First-principles data

formula	symmetry	system	functional	remark	result
O-site F dopant in amorphous InGaZnO (In/Ga/Zn = 2/2/1)	-	O site, d(In–O) = 2.05, 2.13, 2.16 Å in the defect-free cell	r²SCAN	a learned potential made the glass; not checked against measurements; one site in one model	transition level ε(+1/-1) measured down from the CBM -0.49 eV
an isolated pair of neutral Ga and Se atoms	-	lowest electronic state found, relative to the separate atoms	scalar-relativistic CCSD(T)	not checked against measurements	interaction energy ΔE_int at 1.1 Å 67.35 eV; interaction energy ΔE_int at 1.2 Å 42.39 eV; interaction energy ΔE_int at 1.3 Å 26.32 eV; interaction energy ΔE_int at 1.4 Å 15.70 eV; interaction energy ΔE_int at 1.5 Å 8.628 eV; interaction energy ΔE_int at 1.6 Å 3.946 eV
a-In–Ga–Zn–O with cation ratio In:Ga:Zn = 5:1:6	-	Zn atom (neighbours O at 1.92, 1.98 and 1.99 Å; H at 1.71 Å; nearest metal Zn at 3.01 Å; 1.71 Å from the defect) at an O vacancy holding two H (charge +1; as two H on metals; the missing O was bonded to 4 Zn; nearest metals Zn at 1.8 Å, Zn at 1.9 Å, Zn at 1.9 Å, Zn at 2.1 Å and Ga at 3.5 Å)	HSE06 on r2SCAN geometries	a learned potential made the glass; the structure isn't a minimum in HSE06; the isotropic part lacks core polarization; this form is never the stable one in HSE06	isotropic HFCC of ⁶⁷Zn 17.4 MHz; principal ⁶⁷Zn hyperfine coupling constant of smallest magnitude 12.4 MHz; ⁶⁷Zn HFC tensor principal value of intermediate magnitude 13.1 MHz; ⁶⁷Zn hyperfine principal value (largest in magnitude) 26.8 MHz
amorphous oxide of Ga and Zn in the atomic ratio 5:1	-	Ga atom (bonded to 5 O at 1.83 to 2.00 Å), no defects, quench #1	LAK on r2SCAN geometries	such values missed their lab check; a learned potential made the glass	⁷¹Ga C_Q -7.9 MHz
reaction SiH2⁺(g) → SiH(g) + H⁺(g)	-	-	ωB97M-V//ωB97X-D3(BJ)	not checked against measurements	ΔE of dissociation at 0 K 7.68 eV
O vacancy near the amorphous ZrO2/amorphous Al2O3 interface	-	distance to interface 1 = 5.7 Å, in a-ZrO2, Zr coordination number 3	HSE	one site in one model; a lower structure may be missing; this method missed its lab check	U_eff = E(q+1) + E(q−1) − 2E(q) at q = +1 0.24 eV
free-standing rutile (P42/mnm) GeO2(101) slab with 6 cation layers	-	before adsorption	r2SCAN+rVV10	this method missed its lab check	Δd_1,2/d_bulk (cation layers counted from the surface, average of both surfaces) 0.0 %; Δd_2,3/d_bulk (cation layers counted from the surface, average of both surfaces) 0.5 %; Δd_3,4/d_bulk (cation layers counted from the surface, average of both surfaces) -0.1 %
unpassivated Cu(100) surface	-	reaction MoO2Cl2 → MoO2Cl* + Cl* (dissociative adsorption), surface supercell of 1.01 nm²	r2SCAN+rVV10	-	zero-point energy correction to the activation energy from the adsorbed state -0.01 eV; difference in zero-point energy between the transition state and the separated reactants -0.01 eV; change in the pre-reaction adsorption energy on including ZPE 0.00 eV; ΔE_ZPE of the product state, referenced to the separated reactants -0.01 eV
pair of neutral Sc and Ta atoms in vacuum	-	lowest state found, referenced to the free atoms	scalar-relativistic PBE0	not checked against measurements	interaction energy ΔE_int at 0.7 Å 620.8 eV; interaction energy ΔE_int at 0.8 Å 364.7 eV; interaction energy ΔE_int at 0.9 Å 219.0 eV
Ir	Fm-3m	B–vacancy complex, nearest neighbors of B: 5 Ir	PBEsol on rescaled r2SCAN geometries	not checked against measurements	vacancy trapping energy of interstitial boron neglecting zero-point energy (positive when trapping is favorable) 1.23 eV; energy released when the vacancy captures an interstitial B atom (positive if exothermic, with r²SCAN zero-point correction) 1.26 eV
Al_Mo in free-standing monolayer 2H-MoSe2	-	-	r2SCAN+rVV10	-	preferred charge state when the Fermi level lies at the middle of the band gap 0.00 e
amorphous InGaZnO4	-	O atom (bonded to 1 In, 2 Ga and 1 Zn; 3.96 Å from the defect) at interstitial H (charge -1; as a hydroxyl; nearest metals Zn at 2.4 Å, Zn at 2.4 Å, Zn at 2.5 Å, In at 2.7 Å and Ga at 2.8 Å)	r²SCAN	not checked against measurements; a learned potential made the glass; metals trap two of the electrons, and in HSE06 such forms are almost never as stable as charge +1; includes a lasting rearrangement of the glass; without the cell's charged background, about 0.2 eV higher per unit of positive charge; with the core hole its sign may differ	initial-state O 1s core-level binding energy shift relative to the O average in the defect-free film 0.39 eV; O 1s binding energy shift without final-state effects, relative to the same atom in the absence of the defect 0.05 eV
cluster of 4 Sn atoms on graphene	-	most stable configuration found, no reaction with the surface	rev-vdW-DF2	the same calculation in r2SCAN+rVV10 missed its lab check	binding energy per atom relative to isolated adatoms (positive = bound) 1.98 eV; single-atom removal energy, referenced to an isolated adatom on the surface 3.25 eV; reaction energy for dissociation into adsorbed fragments of 2 and 2 atoms 3.84 eV
a-In–Ga–Zn–O with cation ratio In:Ga:Zn = 5:1:3	-	Zn atom (bonded to 4 O; 3.91 Å from the defect) at an O vacancy (charge 0; the missing O was bonded to 4 In; nearest metals In at 1.7 Å, In at 1.9 Å, In at 2.1 Å, In at 2.6 Å and Zn at 3.2 Å)	LAK on r2SCAN geometries	such values missed their lab check; a learned potential made the glass; it may ionize in a larger cell	zinc-67 quadrupolar coupling C_Q 17.2 MHz
antipolar orthorhombic (Pbca) ZrO2 with Ti on 6.25% of the cation sites	-	clamped to the polar phase's (001) plane at +3% biaxial strain, in its own lowest orientation, one quasi-random Zr30Ti2O64 cell	HSE06 on r2SCAN+rVV10 geometries	not checked against measurements	calculated VBM–CBM gap (counting any defect levels) 4.5 eV
monoclinic HfO2	-	hafnium–oxygen divacancy, global-minimum configuration found for each charge state	HSE	the supercell may bias an open shell's anisotropy; a doubtful electronic state; its two charges lie on unlike sites or axes; not checked against measurements	ε(-2/-3) − E_VBM at ΔV/V = -1.5% (hydrostatic) 5.200 eV; ε(-2/-3) − E_VBM at ΔV/V = +1.5% (hydrostatic) 5.112 eV; ε(-2/-3) − E_VBM at -2% biaxial (001) strain 5.187 eV; ε(-2/-3) − E_VBM at +2% biaxial (001) strain 5.127 eV; ε(-2/-3) − E_VBM under [100] uniaxial stress at -1% strain 5.202 eV; ε(-2/-3) − E_VBM under [100] uniaxial stress at +1% strain 5.088 eV